Calculated properties

a-InGaZnO4 (cooling rate 3 K/ps), O atom (bonded to 1 In, 2 Ga and 1 Zn at 1.92 to 2.28 Å), no defects, quench #6
functional: HSE06 on r2SCAN geometries
remark: such values missed their lab check; a learned potential made the glass
¹⁷O quadrupole coupling constant (C_Q): 2.74 MHz

In-Ga-O in the amorphous phase (In:Ga at. ratio 3:1), O atom (bonded to 3 In; 3.38 Å from the defect) at an O vacancy (charge +2; the missing O was bonded to 3 In; nearest metals In at 2.4 Å, In at 2.6 Å, In at 2.8 Å, In at 2.8 Å and Ga at 2.9 Å)
functional: LAK on r2SCAN geometries
remark: such values missed their lab check; a learned potential made the glass
¹⁷O quadrupole coupling constant (C_Q): 4.16 MHz